Q: What does r2SCAN+U+rVV10 give for VIBr3 (space group Pmn21)?
A: The atomic volume is 36 Å3/atom.

Q: What does r2SCAN give for RuKRb2O4 (space group C2)?
A: The atomic volume is 20 Å3/atom.

Q: What does r2SCAN+U+rVV10 give for Fe2MnI6Br2 (space group P-3)?
A: The atomic volume is 39 Å3/atom.

Q: What does r2SCAN+U give for NiS2O8 (space group R3)?
A: The atomic volume is 14 Å3/atom.

Task: estimate the r2SCAN result for Fe3TiC (space group Pm-3m).
Answer: atomic volume 11 Å3/atom

Q: What does r2SCAN+rVV10 give for C9H12ClN3O3Zn (space group P-1)?
A: The atomic volume is 10 Å3/atom.

Task: estimate the r2SCAN+rVV10 result for Gd2Cs2TeS3 (space group P3m1).
Answer: atomic volume 31 Å3/atom

Q: What does r2SCAN give for Ba4Ag2Zn (space group I4/mmm)?
A: The atomic volume is 39 Å3/atom.

Q: What does r2SCAN+U give for TlCoGaF6 (space group C2)?
A: The atomic volume is 16 Å3/atom.

Q: What does r2SCAN give for GaPdCaSr (space group Amm2)?
A: The atomic volume is 28 Å3/atom.

Q: What does r2SCAN give for GaPdNd (space group Pnma)?
A: The atomic volume is 21 Å3/atom.

Q: What does r2SCAN give for GaAgV (space group P4/nmm)?
A: The atomic volume is 15 Å3/atom.

Task: estimate the r2SCAN result for antiperovskite PdNi3N.
Answer: atomic volume 11 Å3/atom

Task: estimate the r2SCAN result for MgRh3In2 (space group P-3m1).
Answer: atomic volume 16 Å3/atom

Q: What does r2SCAN give for ZrVB4 (space group P6/mmm)?
A: The atomic volume is 9 Å3/atom.

Task: estimate the r2SCAN result for IrHfGe (space group P-62m).
Answer: atomic volume 16 Å3/atom

Task: estimate the r2SCAN result for InAg3Ba (space group I4mm).
Answer: atomic volume 26 Å3/atom

Task: estimate the r2SCAN result for RbUO6As (space group C2/c).
Answer: atomic volume 19 Å3/atom

Q: What does r2SCAN give for Pd5Au6Sn (space group Immm)?
A: The atomic volume is 17 Å3/atom.

Task: estimate the r2SCAN result for LiMgPdSn-type RuCoVSi.
Answer: atomic volume 12 Å3/atom

Q: What does r2SCAN give for Al4Ga5Ag2 (space group C2/m)?
A: The atomic volume is 18 Å3/atom.

Task: estimate the r2SCAN result for SnGa3Ag12 (space group P4/mmm).
Answer: atomic volume 17 Å3/atom

Q: What does r2SCAN+rVV10 give for NaTl2PaTe4 (space group P2/m)?
A: The atomic volume is 34 Å3/atom.

Q: What does r2SCAN+rVV10 give for CuAg5Cl8 (space group I-4)?
A: The atomic volume is 22 Å3/atom.

Task: estimate the r2SCAN+rVV10 result for IrLa4Te3 (space group Cmmm).
Answer: atomic volume 32 Å3/atom

Q: What does r2SCAN+rVV10 give for Bi2CuSnSe5 (space group Cmc21)?
A: The atomic volume is 26 Å3/atom.

Q: What does r2SCAN+rVV10 give for Ag2KAsCl6 (space group R3)?
A: The atomic volume is 26 Å3/atom.

Task: estimate the r2SCAN result for NiMg2As2 (space group P63/mmc).
Answer: atomic volume 17 Å3/atom

Q: What does r2SCAN give for AgY5 (space group C2/m)?
A: The atomic volume is 30 Å3/atom.

Task: estimate the r2SCAN+rVV10 result for ThIn2BaBr8 (space group Pmmm).
Answer: atomic volume 35 Å3/atom

Q: What does r2SCAN give for Pd2CuZn6 (space group P6/mmm)?
A: The atomic volume is 14 Å3/atom.

Task: estimate the r2SCAN result for Y4GeP3 (space group Pm-3m).
Answer: atomic volume 23 Å3/atom